Simulation summary

AlTiN₂ (No. 141), O bound to the Al vacancy, O next to 2 Al and 3 Ti and 1 N, host N displaced off the lattice sites, including the vacancy's formation, O taken from H2O with release of H2, removed Al referred to the pure element | PBEsol on rescaled r²SCAN geometries (remark: not checked against measurements; a site further from the vacancy may bind it more) | solution energy without ZPE correction: 4.81 eV | E_sol incl. r2SCAN ZPE: 4.61 eV
Cu(acac)2 + AlH₃ → CuH(acac) + AlH₂(acac) ligand-transfer reaction in the gas phase, acac: acetylacetonate | transition-state theory with Eckart tunneling on PBE0-D3(BJ)//ωB97X-D3(BJ) (remark: not checked against measurements; in ωB97M-V at 300 °C it's limited by collisions, so only an upper bound; a far lower saddle may exist; overstated, as the saddle lies below the reactants) | log₁₀[k∞(100 °C)/(cm³ molec⁻¹ s⁻¹)]: -9.4 | log₁₀[k∞(200 °C)/(cm³ molec⁻¹ s⁻¹)]: -9.3 | log₁₀[k∞(300 °C)/(cm³ molec⁻¹ s⁻¹)]: -9.3 | log₁₀[k∞(400 °C)/(cm³ molec⁻¹ s⁻¹)]: -9.2